{"compound": "O3-type NaCrS2", "space_group": "R-3m", "system": "-3% biaxial strain in the (0001) plane", "method": "r²SCAN", "remark": "without LO-TO splitting", "highest optical phonon frequency at Γ [1/cm]": 361}